Simulation summary

O_i in a-In2O3, at a site where it rests at charge 0 as a peroxide ion, with O bonded to In at 2.17 Å, In at 2.46 Å, In at 2.46 Å, and O bonded to In at 2.12 Å, In at 2.22 Å, Fermi level at the conduction band minimum, against ½O2 / r2SCAN meta-GGA (remark: a learned potential made the glass; not checked against measurements, and a related check on crystals missed; a single hole may be bound too weakly; one site in one model; includes a lasting rearrangement of the glass) / formation energy of the defect in the -1 charge state: 0.57 eV